First-principles data

DFT (LDA) run on BaAg2P4 (Fddd, No. 70) (remark: doubtful: it includes the strain energy of another functional's geometry) finished: E_f = -0.3 eV/atom